* NaBiNiTeO6 (P2_1): r2SCANh ΔE_f -1.4 eV/atom
* Li2LaInSe4 (I-42m): r2SCAN calculated smallest direct band-gap energy E_g,dir 2.32 eV